Computed values

bare Ir(111), surface Ir atom (bonded to H and 9 Ir, and to Si of the adsorbate; 0.2 Å above the adsorbate-free surface's top heavy atom; one of 3 alike) beside reacted SiH3Cl (split into ClSi (on Ir) and 3 × H (on Ir)), coverage 0.98 per nm² | r²SCAN on r²SCAN+rVV10 geometries (remark: other products may be lower) | Q_Bader of Ir (ground state) -0.42 e | Bader charge on Ir in the core-hole state, including the charge of the hole -0.54 e | range of initial-state Ir 4f7/2 core-level shifts among like atoms (max − min) 0.17 eV